DFT results

Task: estimate the r2SCAN meta-GGA result for Mg3IrPd2Ga3 (space group No. 189).
Answer: elastic shear modulus 42.3 GPa, E-modulus 112 GPa, Poisson's ratio ν 0.33, ρ 7.90 g/cm^3, bulk modulus −V(∂P/∂V) 103 GPa and elastic anisotropy index Aᵁ 0.62

Task: estimate the r2SCAN meta-GGA result for Ba3Ag2Au4 (space group No. 12).
Answer: imaginary part of the interband dielectric function at 0.5 eV 31, imaginary part of the interband dielectric function at 0.75 eV 20, imaginary part of the interband dielectric function at 1 eV 10, imaginary part of the interband dielectric function at 1.25 eV 11, imaginary part of the interband dielectric function at 1.5 eV 15 and imaginary part of the interband dielectric function at 2 eV 12

Q: What does r2SCAN meta-GGA give for AgAu4 (space group No. 71)?
A: The unscreened free-carrier plasma energy ħω_p is 8.34 eV, the minimum Drude plasma frequency over polarization directions is 8.00 eV, the −Re(ε)/Im(ε) at a wavelength of 633 nm is 6.8, the fraction of incident sunlight absorbed by an opaque specimen is 19 %, the luminous transmittance of a 10 nm thick film is 63 % and the spectral extent of optical hyperbolicity is 0.00 eV.

Q: What does r2SCAN meta-GGA give for La2Co3Ru (space group No. 8)?
A: The 5d orbital population per La atom (occupied states) is 2.6, the normalized first moment of the occupied La 5d projected density of states about EF is -2.48 eV, the 4f orbital population per La atom (occupied states) is 0.2, the normalized first moment of the occupied La 4f projected density of states about EF is -1.72 eV, the 3d orbital population per Co atom (occupied states) is 7.7 and the normalized first moment of the occupied Co 3d projected density of states about EF is -2.28 eV.

Q: What does r2SCAN meta-GGA give for KLiPu2S4 (space group No. 63)?
A: The first-neighbor distance r(Li–S) is 2.38 angstrom, the first-neighbor distance r(Pu–S) is 2.78 angstrom and the first-neighbor distance r(K–S) is 3.22 angstrom.

Task: estimate the r2SCAN+U result for Ni(NO3)3 (space group No. 46).
Answer: d(log moment)/d(log volume) 1.34 and bulk modulus −V(∂P/∂V) 25.1 GPa

Q: What does r2SCAN+rVV10 give for Ca4PtBiO (space group No. 107)?
A: The mean imaginary part of the interband dielectric function from 800 to 2500 nm is 4.6.

Q: What does r2SCAN meta-GGA give for MnNb4S8 (space group P63/mmc)?
A: The 3d orbital population per Mn atom (occupied states) is 5.3, the normalized first moment of the occupied Mn 3d projected density of states about EF is -3.25 eV, the 4d orbital population per Nb atom (occupied states) is 4.1, the 3p orbital population per S atom (occupied states) is 4.5 and the normalized first moment of the occupied S 3p projected density of states about EF is -3.62 eV.

Q: What does r2SCAN+U give for KMn2O(HPO4)(PO4) (space group P21/m)?
A: The C11 is 160 GPa, the C12 is 41.8 GPa, the C13 is 46.3 GPa, the C22 is 149 GPa, the C23 is 50.3 GPa and the C33 is 167 GPa.

Task: estimate the r2SCAN+rVV10 result for IrF4 (space group No. 14).
Answer: mean combined spin moment of each Ir atom and the polarization it induces 1 μB

Task: estimate the r2SCAN meta-GGA result for PdCu3Ga3 (space group No. 176).
Answer: first-neighbor distance r(Cu–Ga) 2.54 angstrom and first-neighbor distance r(Pd–Ga) 2.70 angstrom

Q: What does r2SCAN meta-GGA give for Sr5Ge2Si (space group No. 140)?
A: The 4s orbital population per Ge atom (occupied states) is 1.6, the normalized first moment of the occupied Ge 4s projected density of states about EF is -7.61 eV, the 4p orbital population per Ge atom (occupied states) is 4.0, the normalized first moment of the occupied Ge 4p projected density of states about EF is -1.34 eV, the 3p orbital population per Si atom (occupied states) is 4.2 and the normalized first moment of the occupied Si 3p projected density of states about EF is -1.03 eV.

Task: estimate the r2SCAN+rVV10 result for Sr2CuCl6 (space group P21/c).
Answer: E above hull 6 meV per atom, cohesive energy (E_coh) 3.98 eV atom⁻¹ and ρ 3.42 g/cm^3

Task: estimate the r2SCAN meta-GGA result for NbCo3In2 (space group No. 123).
Answer: mean Bader atomic volume of niobium 13.9 Å^3, mean Bader atomic volume of cobalt 14.2 Å^3 and mean Bader atomic volume of indium 17.1 Å^3

Q: What does r2SCAN meta-GGA give for Sr2AuGa (space group No. 38)?
A: The C11 is 59.5 GPa, the C12 is 31.4 GPa, the C13 is 28.0 GPa, the C22 is 36.7 GPa, the C23 is 30.2 GPa and the C33 is 50.7 GPa.

Q: What does r2SCAN+rVV10 give for BaCaTe2 (space group I41/amd)?
A: The mh (∥ ab) is 0.49 m_0 and the hole effective mass along the c axis is 1.0 m_0.

Q: What does r2SCAN meta-GGA give for VCr2Ir3 (space group Cmmm)?
A: The real part of the dielectric constant at a wavelength of 633 nm is 5.9 and the imaginary part of the relative permittivity at 633 nm is 43.

Q: What does r2SCAN meta-GGA give for Ca3PdGe3 (space group No. 63)?
A: The mean Bader atomic volume of calcium is 14.6 Å^3, the mean Bader atomic volume of palladium is 26.2 Å^3 and the mean Bader atomic volume of germanium is 29.1 Å^3.

Task: estimate the r2SCAN shifted to the HSE06 gap result for CsSiB3O7 (space group No. 33).
Answer: refractive index in the long-wavelength limit 1.55, ion-clamped dielectric constant 2.41, refractive index at a wavelength of 589 nm 1.56, optical anisotropy Δn in the long-wavelength limit 0.028, Δn(589 nm) 0.029 and Abbe number 82

Task: estimate the r2SCAN meta-GGA result for Ni2Sb3Te (space group Pm) (remark: metallic, and in good metals electrons carry most of the heat).
Answer: B/G ratio 2.01, compressional wave velocity 4.41 km s⁻¹, speed of sound (transverse waves) 2.41 km s⁻¹, vm 2.69 km s⁻¹, Debye temperature (ΘD) 288 K and κL,min 0.66 W/m-K

Q: What does r2SCAN+rVV10 give for MgIn2SnBr6 (space group No. 146)?
A: The calculated smallest valence-to-conduction band separation at the same k-point is 3.02 eV and the calculated fundamental gap including spin–orbit effects is 2.91 eV.

Task: estimate the r2SCAN shifted to the HSE06 gap result for RbTc2F11 (space group No. 72).
Answer: refractive index in the long-wavelength limit 1.58, ion-clamped dielectric constant 2.50, refractive index at a wavelength of 589 nm 1.65, optical anisotropy Δn in the long-wavelength limit 0.033, Δn(589 nm) 0.107 and direct absorption edge (α = 1 μm⁻¹) 2.34 eV

Task: estimate the r2SCAN+rVV10 result for LaAuOSe (space group No. 4).
Answer: first-neighbor distance r(La–O) 2.38 angstrom and first-neighbor distance r(Au–Se) 2.40 angstrom

Task: estimate the r2SCAN meta-GGA result for PdAu5Zn2 (space group No. 55).
Answer: DOS(EF) (with SOC) 0.36 per eV per atom

Task: estimate the r2SCAN meta-GGA result for Rh2Sn (space group Pnma).
Answer: B0 198 GPa

Q: What does r2SCAN meta-GGA give for Hf5Ga3B (space group No. 193)?
A: The 2p orbital population per B atom (occupied states) is 2.4 and the normalized first moment of the occupied B 2p projected density of states about EF is -2.39 eV.

Q: What does r2SCAN+rVV10 give for C11H8ClN3O (space group No. 2)?
A: The hole effective mass at 9° from [111] is 3.0 m_0, the hole effective mass at 17° from [1−10] is 7.9 m_0 and the hole effective mass at 8° from [10−1] is 16 m_0.

Q: What does r2SCAN meta-GGA give for Nb2Ir2In (space group P4/mbm)?
A: The mean atomic volume is 17 Å³ per atom.

Task: estimate the r2SCAN meta-GGA result for Rh2BiSb (space group P21/c).
Answer: C11 186 GPa, C12 108 GPa, C13 101 GPa, C22 163 GPa, C23 104 GPa and C33 230 GPa

Q: What does r2SCAN meta-GGA give for Na2CaBiH (space group No. 123)?
A: The mean Bader atomic volume of sodium is 10.1 Å^3, the mean Bader atomic volume of calcium is 16.0 Å^3, the mean Bader atomic volume of bismuth is 61.1 Å^3 and the mean Bader atomic volume of hydrogen is 15.4 Å^3.

Q: What does r2SCAN meta-GGA give for PdSb2O6 (space group No. 162)?
A: The mean Bader effective charge QB of Pd is 1.22 e, the mean Bader effective charge QB of Sb is 3.04 e and the mean Bader effective charge QB of O is -1.22 e.

Q: What does r2SCAN meta-GGA give for Sr2NiAgN (space group No. 123)?
A: The mean Bader atomic volume of strontium is 19.0 Å^3, the mean Bader atomic volume of nickel is 19.7 Å^3, the mean Bader atomic volume of silver is 33.0 Å^3 and the mean Bader atomic volume of nitrogen is 14.7 Å^3.